first transition state in the aqueous oxidation of the Si-Si bond of SiH(OSiH3)(SiH3)-SiH3 (a cluster model of silicon's native oxide) by H2SO5, 3 further explicit waters, etchant at 1 mol/L, its parts already together, multistep oxidation; at this point: Si-O forms and H transfer
functional: B3LYP-D4/C-PCM
interatomic distance r(Si-Si) for the bond to the departing group: 2.346 angstrom
modulus of the imaginary frequency ωi: 118 1/cm
forming Si–O bond distance: 2.358 angstrom
angle of the bond being formed to the leaving-group bond: 77 deg